1. Tm₃B₅O₁₂ (Pmna, no. 53): Slack's formula on r²SCAN's elastic constants phonon thermal conductivity at T = 300 K (Slack model) 5.9 W/mK